Relaxed structures from a DFT study of interstitial H in amorphous In-Sn-Zn oxide (In:Sn:Zn = 4:1:1)

They can include metastable forms and reference structures, such as a clean host or a free molecule. Learned potentials proposed many of the starting structures, and made any amorphous part.

A periodic cell (HIn40O90Sn10Zn10, charge +1), relaxed in r2SCAN:
151
Lattice="12.444 0 0 0 12.444 0 0 0 12.444" pbc="T T T"
O 10.312 8.86 0.247
In 3.709 11.441 0.244
O 6.032 7.421 0.448
In 0.382 1.895 0.456
In 11.549 10.704 0.702
In 7.068 3.124 0.808
O 0.542 6.761 0.811
O 3.61 9.446 0.781
O 7.344 10.563 1.048
O 11.309 0.341 1.075
Zn 10.454 3.91 1.079
In 1.57 4.974 1.15
In 4.827 5.697 1.065
O 9.883 5.738 1.113
In 7.929 6.455 1.142
In 2.014 8.181 1.061
O 8.994 2.649 1.404
In 5.618 9.278 1.379
O 0.814 9.941 1.544
Zn 8.961 9.602 1.583
In 3.879 1.89 1.715
O 12.292 3.601 1.671
O 3.495 3.987 1.849
O 1.814 1.252 1.909
O 4.976 11.52 1.933
In 6.859 0.02 1.997
O 6.721 4.915 2.024
O 5.96 1.918 2.056
O 3.438 6.859 2.06
O 7.923 8.15 2.351
O 10.441 10.36 2.646
O 8.726 0.257 2.948
Zn 10.745 0.119 3.068
Zn 8.781 2.253 3.249
O 1.295 5.179 3.276
O 1.611 8.151 3.44
O 5.484 9.217 3.5
Sn 1.001 10.037 3.571
O 2.613 11.187 3.558
O 0.091 11.938 3.728
Sn 1.857 0.63 3.818
O 3.861 1.09 3.77
O 10.678 2.327 3.811
In 12.262 3.682 3.758
In 3.053 4.25 3.976
O 5.644 6.587 3.962
In 3.709 7.581 4.017
Zn 10.183 9.101 4.081
In 4.62 11.15 4.051
O 8.204 6.216 4.234
Sn 7.061 8.033 4.222
O 6.445 12.319 4.24
O 4.984 3.723 4.418
Sn 6.647 4.853 4.355
Zn 0.562 6.659 4.413
O 1.566 2.629 4.517
O 7.567 2.998 4.532
O 11.16 7.624 4.678
O 8.374 9.518 4.745
In 5.621 1.789 4.803
In 8.361 11.625 4.829
O 10.231 0.039 5.186
O 11.739 5.093 5.174
O 3.171 5.909 5.216
In 9.835 5.937 5.433
O 3.576 9.111 5.441
O 0.653 9.887 5.569
In 10.128 2.089 5.835
O 1.444 0.256 5.858
In 11.96 11.635 6.045
O 6.434 8.172 6.218
O 4.681 11.559 6.169
O 6.84 5.065 6.448
O 1.101 7.094 6.387
O 9.611 4.085 6.493
O 10.647 9.97 6.496
O 3.444 1.924 6.644
Sn 1.474 2.249 6.64
O 11.967 2.363 6.637
Zn 4.996 9.506 6.638
In 11.582 8.075 6.75
O 6.133 1.835 6.876
O 9.406 7.568 6.873
In 2.094 8.895 6.907
O 8.024 11.412 6.941
O 1.392 4.168 7.177
Zn 11.763 4.377 7.173
Sn 2.573 5.784 7.151
In 7.755 3.393 7.343
In 3.027 12.265 7.276
O 8.872 1.583 7.443
In 7.944 9.22 7.437
H 10.349 10.155 7.415
O 4.288 4.835 7.587
In 5.733 6.468 7.616
In 6.165 12.271 7.66
O 3.635 7.436 7.874
O 11.365 6.166 8.021
O 11.255 12.239 7.969
In 4.569 2.87 8.13
O 5.934 10.164 8.202
O 2.647 10.402 8.277
O 1.543 1.057 8.415
O 0.356 8.8 8.4
Sn 9.275 12.318 8.476
O 7.442 7.565 8.731
In 9.363 6.621 8.756
O 4.389 0.23 8.925
O 9.439 10.262 8.866
O 8.684 4.681 9.142
O 6.443 3.088 9.209
O 11.9 3.281 9.161
O 1.856 5.809 9.229
In 12.019 1.161 9.334
In 0.104 7.021 9.613
O 7.449 12.368 9.562
In 4.428 10.472 9.683
O 3.182 2.996 9.8
O 5.57 5.974 9.769
O 9.926 1.132 10.022
In 1.186 9.999 9.999
In 1.135 4.037 10.113
In 3.378 6.983 10.23
O 10.5 7.728 10.229
In 2.748 0.951 10.343
Zn 7.421 1.704 10.329
In 10.237 3.806 10.359
O 4.67 8.548 10.406
Sn 6.945 4.668 10.461
In 6.57 7.773 10.722
Sn 9.973 9.62 10.731
O 2.676 11.243 10.823
O 11.741 5.407 10.9
O 1.583 8.115 10.868
O 0.749 1.009 11.043
O 7.914 9.372 10.982
O 11.859 10.42 11.007
O 8.179 3.252 11.311
O 7.908 6.182 11.422
O 5.452 11.047 11.442
Zn 3.719 3.832 11.47
Sn 7.403 11.269 11.499
O 9.454 11.36 11.778
O 3.323 5.727 11.94
O 10.963 2.735 11.972
O 1.705 3.513 12.047
O 5.617 4.077 12.006
O 3.758 1.06 12.238
O 7.507 0.751 12.281
In 9.695 1.061 12.28
In 11.116 6.881 12.37

A periodic cell (HIn40O90Sn10Zn10, charge -1), relaxed in r2SCAN:
151
Lattice="12.444 0 0 0 12.444 0 0 0 12.444" pbc="T T T"
In 3.716 11.395 0.228
O 6.004 7.216 0.323
O 10.291 8.819 0.284
In 0.397 1.856 0.431
In 7.077 3.025 0.775
O 0.617 6.791 0.812
O 3.726 9.408 0.813
In 11.597 10.652 0.769
O 11.336 0.342 1.048
O 7.164 10.547 1.049
Zn 10.479 3.881 1.064
In 1.587 4.947 1.08
In 4.832 5.548 1.057
O 9.928 5.721 1.101
In 7.953 6.357 1.069
In 2.087 8.19 1.235
O 9.01 2.646 1.385
In 5.676 8.996 1.374
O 0.992 10.03 1.483
O 12.326 3.598 1.626
Zn 8.851 9.602 1.601
In 3.922 1.702 1.763
O 3.506 3.872 1.813
O 1.81 1.218 1.922
O 6.76 4.859 2.026
O 4.767 11.875 1.961
In 6.822 12.436 2.02
O 3.586 6.847 2.07
O 6 1.937 2.152
O 7.72 8.098 2.193
O 10.265 10.534 2.476
O 8.675 0.312 2.944
Zn 10.698 0.117 3.017
Zn 8.776 2.276 3.235
O 1.343 5.189 3.225
H 11.868 9.206 3.355
O 1.754 8.126 3.491
O 5.454 9.22 3.47
Sn 0.943 9.981 3.635
In 12.287 3.721 3.711
O 2.557 11.161 3.681
Sn 1.804 0.616 3.837
O 10.662 2.444 3.779
O 0.039 11.973 3.751
O 3.797 1.147 3.876
In 3.07 4.176 3.936
O 5.685 6.584 4.026
In 4.587 11.133 4.038
In 3.751 7.523 4.069
Zn 10.323 9.296 4.136
Sn 7.092 8.04 4.196
O 6.426 12.272 4.246
O 8.26 6.243 4.253
O 5.027 3.738 4.414
Sn 6.705 4.857 4.368
O 8.352 9.566 4.392
O 1.532 2.64 4.537
Zn 0.6 6.633 4.506
O 7.607 3.002 4.578
O 11.174 7.556 4.745
In 5.649 1.784 4.768
In 8.401 11.608 4.822
O 10.179 0.191 5.149
O 11.821 5.037 5.22
O 3.142 5.824 5.214
In 9.926 5.992 5.481
O 3.637 9.042 5.497
O 0.732 9.906 5.734
In 10.116 2.176 5.807
O 1.398 0.264 5.874
O 10.481 10.089 5.958
In 11.877 11.65 5.998
O 6.552 8.239 6.196
O 4.665 11.527 6.175
O 9.595 4.133 6.485
O 6.854 5.076 6.459
O 1.126 7.062 6.479
Zn 5.069 9.5 6.631
O 3.417 1.899 6.662
Sn 1.449 2.227 6.651
O 11.937 2.345 6.702
In 11.524 8.42 6.691
O 6.131 1.809 6.853
O 9.471 7.665 6.945
In 2.138 8.85 6.948
O 7.999 11.397 6.92
Zn 11.774 4.356 7.205
Sn 2.594 5.744 7.165
In 7.76 3.381 7.336
O 1.415 4.11 7.318
In 2.988 12.224 7.251
O 8.899 1.585 7.466
In 8.027 9.238 7.492
O 4.309 4.789 7.586
In 5.738 6.452 7.628
In 6.143 12.253 7.665
O 3.7 7.387 7.88
O 11.262 12.17 7.97
In 4.575 2.819 8.126
O 11.317 6.062 8.069
O 5.943 10.146 8.23
O 2.632 10.372 8.313
O 1.517 1.025 8.424
O 0.264 8.83 8.399
Sn 9.286 12.242 8.423
O 7.432 7.532 8.715
In 9.373 6.61 8.772
O 4.352 0.203 8.896
O 9.389 10.233 8.923
O 8.689 4.654 9.129
O 6.469 3.051 9.18
O 11.897 3.251 9.209
O 1.883 5.802 9.232
In 11.979 1.137 9.329
In 0.084 6.997 9.536
O 7.44 12.343 9.537
In 4.394 10.42 9.664
O 3.203 2.945 9.795
O 5.574 5.926 9.779
O 9.887 1.038 10.018
In 1.218 3.979 10.011
In 1.129 9.99 10.015
Zn 7.605 1.688 10.23
O 10.489 7.725 10.244
In 2.723 0.891 10.32
In 3.364 6.938 10.297
In 10.28 3.891 10.395
Sn 6.954 4.617 10.443
O 4.66 8.51 10.43
In 6.572 7.718 10.686
O 1.561 8.083 10.766
Sn 9.936 9.6 10.781
O 2.655 11.192 10.844
O 11.764 5.425 10.931
O 0.725 0.927 11.027
O 7.862 9.334 11.051
O 11.819 10.405 11.055
O 8.211 3.226 11.29
O 7.974 6.126 11.362
O 5.407 11.115 11.366
Sn 7.35 11.27 11.491
Zn 3.706 3.627 11.564
O 9.376 11.327 11.814
O 10.958 2.699 11.947
O 1.672 3.457 11.99
O 5.633 3.991 11.991
O 3.3 5.607 11.955
O 3.73 1.091 12.195
O 7.493 0.75 12.312
In 9.703 1.017 12.283
In 11.176 6.901 12.383

A periodic cell (HIn40O90Sn10Zn10, charge -1), relaxed in HSE06:
151
Lattice="12.444 0 0 0 12.444 0 0 0 12.444" pbc="T T T"
O 10.313 8.798 0.249
In 3.749 11.357 0.209
O 6.002 7.238 0.342
In 0.391 1.86 0.427
In 11.629 10.629 0.734
In 7.079 3.066 0.801
O 0.655 6.795 0.79
O 3.728 9.389 0.819
O 11.338 0.322 1.012
O 7.156 10.53 1.032
Zn 10.466 3.866 1.084
In 1.575 4.935 1.08
In 4.835 5.566 1.06
O 9.933 5.723 1.083
In 7.961 6.362 1.074
In 2.103 8.18 1.324
O 8.995 2.624 1.377
In 5.671 8.991 1.413
O 0.994 10.011 1.509
O 12.328 3.589 1.63
Zn 8.849 9.596 1.576
In 3.914 1.701 1.74
O 3.504 3.876 1.8
O 1.804 1.241 1.932
O 6.759 4.886 2.023
O 4.787 11.842 1.956
In 6.825 12.428 2.004
O 5.988 1.915 2.09
O 3.622 6.857 2.115
O 7.73 8.082 2.205
O 10.303 10.505 2.416
O 8.67 0.282 2.926
Zn 10.682 0.031 2.966
Zn 8.785 2.247 3.233
O 1.351 5.19 3.219
H 11.903 9.191 3.364
O 1.767 8.139 3.533
O 5.46 9.234 3.496
In 12.304 3.739 3.719
Sn 0.947 9.995 3.657
O 2.562 11.171 3.708
O 0.051 11.989 3.747
Sn 1.819 0.627 3.833
O 10.616 2.59 3.808
O 3.81 1.154 3.854
In 3.077 4.175 3.919
In 4.604 11.167 4.023
O 5.711 6.601 4.078
In 3.765 7.499 4.114
Zn 10.32 9.305 4.101
Sn 7.112 8.061 4.211
O 8.263 6.26 4.319
O 8.352 9.608 4.301
O 6.437 12.305 4.251
O 5.035 3.749 4.394
Sn 6.712 4.872 4.413
O 1.545 2.643 4.537
O 7.586 3.014 4.553
Zn 0.601 6.644 4.562
In 5.662 1.805 4.766
O 11.171 7.595 4.81
In 8.412 11.616 4.842
O 10.169 0.261 5.099
O 11.824 5.067 5.215
O 3.148 5.792 5.221
In 9.945 6.02 5.524
O 3.619 8.997 5.532
O 0.708 9.932 5.745
In 10.111 2.226 5.809
O 1.402 0.275 5.863
O 10.456 10.188 5.879
In 11.863 11.722 5.957
O 6.595 8.301 6.189
O 4.655 11.516 6.165
O 9.567 4.163 6.494
O 6.83 5.059 6.496
O 1.163 7.029 6.524
Zn 5.074 9.501 6.607
O 3.409 1.878 6.68
Sn 1.454 2.218 6.652
O 11.951 2.373 6.662
In 11.449 8.562 6.694
O 6.123 1.804 6.856
In 2.104 8.837 6.94
O 7.994 11.415 6.929
O 9.474 7.728 6.998
Zn 11.807 4.363 7.185
Sn 2.614 5.724 7.174
In 2.983 12.21 7.248
O 1.436 4.091 7.324
In 7.765 3.385 7.375
O 8.906 1.607 7.463
O 4.306 4.756 7.606
In 7.974 9.253 7.571
In 5.724 6.414 7.683
In 6.134 12.251 7.656
O 3.726 7.342 7.895
O 11.244 12.204 7.932
In 4.575 2.799 8.127
O 11.278 6.01 8.084
O 5.936 10.154 8.226
O 2.626 10.35 8.294
O 1.511 1.009 8.419
O 0.221 8.835 8.368
Sn 9.278 12.267 8.424
O 7.406 7.507 8.726
In 9.361 6.612 8.779
O 4.342 0.176 8.887
O 9.389 10.257 8.92
O 6.462 3.053 9.191
O 11.915 3.22 9.228
O 8.698 4.657 9.169
O 1.881 5.771 9.235
In 11.986 1.11 9.339
In 0.068 6.974 9.479
O 7.441 12.345 9.527
In 4.388 10.4 9.651
O 3.216 2.91 9.807
O 5.586 5.898 9.804
O 9.924 0.996 10.021
In 1.238 3.943 9.987
In 1.127 9.971 9.987
O 10.484 7.734 10.207
In 2.727 0.865 10.328
Zn 7.508 1.668 10.29
In 3.334 6.945 10.292
In 10.307 3.896 10.394
O 4.654 8.49 10.406
Sn 6.964 4.607 10.465
In 6.555 7.701 10.708
O 1.532 8.062 10.67
Sn 9.943 9.591 10.764
O 2.655 11.16 10.828
O 11.741 5.442 10.922
O 0.739 0.941 11.029
O 7.864 9.319 11.013
O 11.829 10.393 11.033
O 8.185 3.21 11.306
O 5.419 11.097 11.336
O 7.946 6.123 11.387
Zn 3.707 3.693 11.537
Sn 7.358 11.24 11.478
O 9.375 11.294 11.802
O 10.941 2.696 11.949
O 1.669 3.476 11.978
O 5.632 3.999 12.004
O 3.314 5.639 11.963
O 3.706 1.017 12.21
O 7.507 0.708 12.279
In 9.702 1.001 12.256
In 11.199 6.89 12.38

A periodic cell (HIn40O90Sn10Zn10, charge +1), relaxed in r2SCAN:
151
Lattice="12.444 0 0 0 12.444 0 0 0 12.444" pbc="T T T"
In 3.766 11.464 0.206
O 6.002 7.294 0.323
O 10.271 8.858 0.299
In 0.414 1.861 0.425
In 7.085 3.103 0.788
O 0.58 6.774 0.814
O 3.697 9.49 0.84
In 11.561 10.667 0.771
In 4.817 5.614 1.037
In 2.074 8.192 1.043
O 11.336 0.324 1.092
Zn 10.476 3.911 1.067
In 1.579 4.949 1.054
In 7.933 6.419 1.078
O 7.247 10.597 1.089
O 9.895 5.741 1.152
O 9.011 2.674 1.413
In 5.684 9.094 1.353
O 12.317 3.587 1.619
O 0.858 9.915 1.573
Zn 8.916 9.627 1.707
In 3.937 1.733 1.771
O 3.521 3.899 1.784
O 1.812 1.232 1.947
O 4.825 11.923 1.933
In 6.87 0.066 2
O 6.724 4.92 2.019
O 3.533 6.903 2.036
O 6.017 1.992 2.153
O 7.72 8.159 2.212
O 10.458 10.336 2.678
O 8.751 0.285 2.944
Zn 10.765 0.083 3.076
O 1.354 5.154 3.188
Zn 8.818 2.276 3.259
O 1.649 8.13 3.464
O 5.454 9.278 3.46
Sn 1.024 10.006 3.606
O 2.617 11.178 3.647
In 12.321 3.658 3.69
O 0.091 11.871 3.749
O 10.72 2.33 3.816
Sn 1.827 0.612 3.863
O 3.821 1.154 3.879
In 3.082 4.194 3.913
O 5.659 6.632 4.032
In 3.712 7.564 4.026
In 4.636 11.212 4.007
O 8.247 6.251 4.147
Sn 7.057 8.089 4.18
O 6.456 12.353 4.221
Sn 6.692 4.894 4.316
Zn 10.27 9.225 4.324
O 5.025 3.779 4.424
Zn 0.655 6.611 4.418
O 8.33 9.599 4.485
O 1.552 2.63 4.552
O 7.618 3.05 4.554
O 11.212 7.553 4.669
In 5.665 1.839 4.764
In 8.366 11.656 4.813
O 10.247 0.034 5.195
O 11.892 5.024 5.181
In 9.977 5.848 5.211
O 3.112 5.855 5.18
O 3.628 9.061 5.477
O 0.676 9.826 5.633
In 10.186 2.071 5.839
O 1.385 0.243 5.89
In 11.851 11.47 6.115
O 6.563 8.256 6.215
O 4.704 11.563 6.151
O 10.464 9.787 6.267
O 9.678 4.095 6.423
O 6.911 5.165 6.432
O 1.16 7.092 6.418
H 8.205 6.924 6.561
Zn 5.082 9.558 6.586
O 3.43 1.93 6.656
Sn 1.46 2.241 6.657
O 9.121 7.222 6.705
In 11.693 8.155 6.71
O 6.157 1.868 6.841
O 11.958 2.361 6.768
O 8.023 11.47 6.921
In 2.186 8.875 6.966
Sn 2.594 5.762 7.143
Zn 11.737 4.396 7.206
In 3.026 12.268 7.238
In 7.809 3.434 7.293
O 1.407 4.139 7.347
O 8.907 1.605 7.449
In 8.005 9.37 7.526
O 4.315 4.819 7.557
In 5.714 6.486 7.604
In 6.166 12.319 7.662
O 3.69 7.405 7.87
O 11.341 6.318 7.956
O 11.269 12.193 8.001
In 4.606 2.854 8.116
O 5.966 10.198 8.201
O 2.674 10.427 8.29
O 1.539 1.077 8.433
O 0.417 8.823 8.431
Sn 9.294 12.304 8.467
O 7.527 7.645 8.723
In 9.393 6.635 8.811
O 4.384 0.246 8.892
O 9.37 10.303 8.957
O 8.726 4.686 9.107
O 6.503 3.107 9.161
O 11.894 3.355 9.2
O 1.867 5.875 9.234
In 11.995 1.215 9.305
In 0.103 7.055 9.641
O 7.451 12.395 9.558
O 5.624 6 9.731
In 4.435 10.476 9.653
O 3.243 2.985 9.786
In 1.283 3.991 9.942
O 9.91 1.12 10.022
In 1.178 10.023 10.044
O 10.507 7.801 10.211
In 2.731 0.935 10.311
Zn 7.581 1.741 10.255
In 3.397 6.972 10.282
In 10.266 3.885 10.423
Sn 6.97 4.666 10.431
O 4.68 8.554 10.396
In 6.597 7.782 10.681
Sn 9.948 9.646 10.79
O 2.694 11.242 10.835
O 11.666 5.503 10.916
O 1.622 8.141 10.923
O 0.726 0.949 11.016
O 7.885 9.385 11.075
O 11.852 10.397 11.077
O 8.224 3.28 11.3
O 7.983 6.182 11.355
O 5.45 11.113 11.386
Sn 7.391 11.309 11.518
Zn 3.721 3.634 11.587
O 9.427 11.375 11.84
O 3.307 5.642 11.933
O 10.975 2.714 11.971
O 1.663 3.486 11.951
O 5.651 4.052 11.973
O 3.739 1.157 12.188
O 7.518 0.79 12.318
In 9.721 1.053 12.309
In 11.129 6.922 12.431

A periodic cell (HIn40O90Sn10Zn10, charge +1), relaxed in HSE06:
151
Lattice="12.444 0 0 0 12.444 0 0 0 12.444" pbc="T T T"
In 11.159 6.913 0.04
In 3.777 11.416 0.204
O 5.988 7.304 0.336
O 10.286 8.823 0.262
In 0.406 1.86 0.417
In 11.594 10.64 0.743
In 7.082 3.131 0.816
O 0.634 6.777 0.807
O 3.697 9.454 0.85
In 1.568 4.921 1.039
In 4.824 5.616 1.044
O 11.337 0.299 1.057
Zn 10.459 3.886 1.085
In 7.939 6.41 1.08
O 7.235 10.575 1.068
O 9.899 5.733 1.165
In 2.098 8.17 1.238
O 8.989 2.655 1.411
In 5.681 9.08 1.388
O 12.318 3.579 1.615
O 0.869 9.912 1.613
In 3.927 1.723 1.747
Zn 8.905 9.637 1.739
O 3.509 3.892 1.763
O 4.843 11.894 1.93
In 6.877 0.053 1.987
O 1.799 1.266 1.962
O 6.716 4.946 2.03
O 6.005 1.966 2.102
O 3.605 6.896 2.116
O 7.718 8.131 2.202
O 10.512 10.332 2.612
O 8.743 0.262 2.94
Zn 10.755 0.012 3.044
O 1.356 5.15 3.172
Zn 8.824 2.253 3.26
O 1.685 8.155 3.484
O 5.491 9.307 3.481
Sn 1.064 10.043 3.632
In 12.328 3.659 3.687
O 2.644 11.216 3.66
O 10.703 2.389 3.833
O 0.113 11.892 3.754
Sn 1.841 0.639 3.865
O 3.829 1.191 3.858
In 3.08 4.182 3.89
In 4.664 11.241 4
O 5.696 6.673 4.145
In 3.738 7.52 4.101
O 8.248 6.266 4.194
Sn 7.097 8.13 4.177
O 6.468 12.383 4.229
Zn 10.318 9.232 4.282
O 8.383 9.655 4.281
O 5.028 3.802 4.388
Sn 6.694 4.918 4.362
Zn 0.652 6.602 4.43
O 7.598 3.069 4.523
O 1.556 2.641 4.562
In 5.682 1.869 4.744
O 11.225 7.541 4.666
In 8.368 11.652 4.836
O 10.24 0.059 5.178
O 11.878 5.018 5.168
O 3.088 5.81 5.19
In 9.973 5.843 5.238
O 3.635 9.03 5.497
O 0.729 9.864 5.624
In 10.198 2.084 5.843
O 1.394 0.261 5.887
In 11.859 11.496 6.092
O 4.698 11.558 6.147
O 6.704 8.381 6.2
O 10.538 9.834 6.172
O 9.655 4.093 6.429
O 1.164 7.085 6.424
O 6.865 5.121 6.466
H 8.276 7.288 6.505
Zn 5.107 9.555 6.551
O 3.418 1.915 6.678
Sn 1.46 2.235 6.665
O 9.217 7.24 6.732
In 11.662 8.166 6.699
O 6.142 1.872 6.833
O 11.968 2.396 6.752
O 7.994 11.476 6.935
In 2.173 8.867 6.96
Zn 11.747 4.404 7.195
Sn 2.59 5.756 7.153
In 3.02 12.259 7.237
In 7.813 3.428 7.319
O 8.905 1.611 7.435
O 1.424 4.121 7.379
O 4.287 4.791 7.582
In 5.702 6.416 7.668
In 7.866 9.446 7.743
In 6.141 12.339 7.657
O 3.713 7.374 7.84
O 11.344 6.294 7.941
O 11.254 12.235 7.969
In 4.608 2.841 8.114
O 5.91 10.221 8.216
O 2.663 10.416 8.276
O 1.526 1.084 8.442
O 0.389 8.829 8.382
Sn 9.288 12.329 8.458
O 7.473 7.6 8.718
In 9.377 6.623 8.782
O 4.363 0.225 8.89
O 9.374 10.338 8.953
O 8.736 4.686 9.142
O 6.506 3.1 9.167
O 11.898 3.342 9.235
O 1.861 5.859 9.236
In 11.989 1.205 9.323
O 7.444 12.389 9.542
In 0.069 7.046 9.607
In 4.396 10.456 9.663
O 3.268 2.946 9.799
O 5.631 5.953 9.764
In 1.327 3.942 9.868
O 9.922 1.085 10.024
In 1.152 10.006 10.01
O 10.476 7.841 10.097
In 2.727 0.906 10.324
Zn 7.534 1.719 10.295
In 3.325 6.994 10.318
In 10.282 3.904 10.448
O 4.663 8.519 10.358
Sn 6.982 4.644 10.451
In 6.566 7.743 10.709
O 1.554 8.12 10.816
Sn 9.943 9.632 10.778
O 2.673 11.204 10.831
O 11.589 5.561 10.928
O 0.729 0.95 11.02
O 7.863 9.375 10.989
O 11.846 10.388 11.062
O 8.212 3.267 11.317
O 7.952 6.167 11.386
O 5.445 11.089 11.369
Sn 7.383 11.279 11.507
Zn 3.716 3.698 11.563
O 9.41 11.335 11.827
O 1.65 3.505 11.91
O 10.953 2.699 11.977
O 5.652 4.049 11.988
O 3.314 5.671 11.96
O 3.699 1.071 12.209
O 7.529 0.747 12.294
In 9.719 1.022 12.289

A periodic cell (HIn40O90Sn10Zn10, charge +1), relaxed in r2SCAN:
151
Lattice="12.444 0 0 0 12.444 0 0 0 12.444" pbc="T T T"
O 10.304 8.795 0.281
In 3.726 11.401 0.272
O 6.016 7.353 0.389
In 0.39 1.843 0.453
O 0.646 6.79 0.705
In 7.071 3.091 0.803
O 3.618 9.387 0.782
In 11.547 10.665 0.757
In 1.587 4.935 1.049
O 9.934 5.717 1.038
O 11.324 0.328 1.088
Zn 10.472 3.878 1.055
In 4.849 5.654 1.075
In 7.967 6.409 1.083
O 7.33 10.532 1.066
In 2.06 8.155 1.305
O 9.001 2.637 1.381
In 5.648 9.199 1.369
O 12.318 3.576 1.621
Zn 8.941 9.552 1.644
O 0.812 9.903 1.64
In 3.879 1.877 1.726
O 3.516 3.972 1.849
O 1.815 1.221 1.932
O 6.748 4.908 2.042
O 4.963 11.491 1.965
In 6.846 12.433 2.014
O 5.963 1.903 2.067
O 3.525 6.825 2.164
O 7.82 8.091 2.282
O 10.428 10.39 2.602
O 8.713 0.257 2.928
Zn 10.727 0.105 3.05
O 1.307 5.166 3.149
Zn 8.775 2.237 3.223
O 1.655 8.155 3.537
O 5.455 9.148 3.486
O 2.619 11.173 3.63
In 12.294 3.675 3.719
Sn 0.999 10.043 3.655
Sn 1.874 0.632 3.846
O 3.871 1.083 3.779
O 10.661 2.421 3.769
O 0.082 11.918 3.772
In 3.053 4.319 3.971
O 5.647 6.544 4.146
In 3.779 7.576 4.087
In 4.645 11.117 4.073
Sn 7.085 8.01 4.21
Zn 10.25 9.272 4.184
O 8.25 6.218 4.268
Zn 0.558 6.606 4.279
O 6.449 12.31 4.266
Sn 6.702 4.829 4.396
O 1.597 2.656 4.521
O 7.559 2.964 4.528
O 4.968 3.767 4.465
O 11.252 7.627 4.591
O 8.307 9.56 4.551
In 5.609 1.793 4.812
In 8.389 11.628 4.844
O 10.204 0.165 5.135
O 11.854 5.119 5.163
O 2.758 6.032 5.234
In 9.944 5.988 5.431
O 3.696 9.129 5.459
O 0.746 9.85 5.677
In 10.109 2.147 5.797
O 1.435 0.259 5.868
O 10.533 10.075 5.972
In 11.899 11.66 6.017
O 6.555 8.208 6.229
O 4.686 11.548 6.201
O 9.628 4.117 6.444
O 6.894 5.042 6.481
Sn 1.48 2.25 6.649
O 11.974 2.359 6.58
In 11.59 8.373 6.583
Zn 5.144 9.527 6.647
O 3.449 1.906 6.651
O 6.149 1.821 6.882
O 9.538 7.631 6.879
In 2.278 8.903 6.918
O 8.04 11.403 6.957
O 1.389 4.156 7.237
Zn 11.752 4.312 7.173
O 1.017 7.285 7.159
Sn 2.573 5.774 7.251
In 3.02 12.26 7.29
In 7.799 3.377 7.382
O 4.319 4.823 7.449
In 8.111 9.24 7.433
O 8.925 1.586 7.474
In 5.785 6.473 7.597
In 6.175 12.266 7.695
O 3.748 7.414 7.837
O 11.283 12.182 7.971
In 4.593 2.885 8.101
O 11.273 5.99 8.058
O 5.96 10.171 8.258
O 2.571 10.396 8.316
O 1.549 1.054 8.427
O 12.185 9.342 8.447
H 11.393 9.915 8.538
Sn 9.304 12.269 8.469
O 7.493 7.568 8.707
In 9.377 6.605 8.753
O 4.376 0.181 8.945
O 9.507 10.231 8.915
O 8.69 4.645 9.13
O 6.444 3.06 9.215
O 11.905 3.198 9.16
O 1.962 5.705 9.288
In 12.027 1.1 9.364
In 0.112 6.96 9.373
O 7.466 12.343 9.569
O 5.588 5.941 9.736
In 4.427 10.453 9.7
O 3.233 2.969 9.782
O 9.954 1.034 10.038
In 1.137 10.104 10.014
In 1.131 3.976 10.099
O 10.54 7.688 10.238
Zn 7.444 1.676 10.332
In 3.37 6.978 10.265
In 2.784 0.941 10.363
In 10.272 3.813 10.351
Sn 6.963 4.64 10.448
O 1.522 8.117 10.408
O 4.668 8.523 10.412
In 6.576 7.745 10.688
Sn 9.958 9.567 10.798
O 11.822 5.36 10.858
O 2.694 11.218 10.855
O 7.902 9.339 11.003
O 0.778 0.922 11.058
O 11.846 10.403 11.097
O 8.192 3.228 11.303
Zn 3.748 3.827 11.438
O 7.938 6.163 11.376
O 5.454 11.012 11.462
Sn 7.403 11.245 11.518
O 9.44 11.318 11.829
O 10.976 2.691 11.944
O 1.75 3.432 12.013
O 5.632 4.072 12.005
O 3.314 5.713 11.977
O 7.503 0.734 12.287
O 3.774 1.023 12.263
In 9.701 1.024 12.282
In 11.186 6.86 12.293
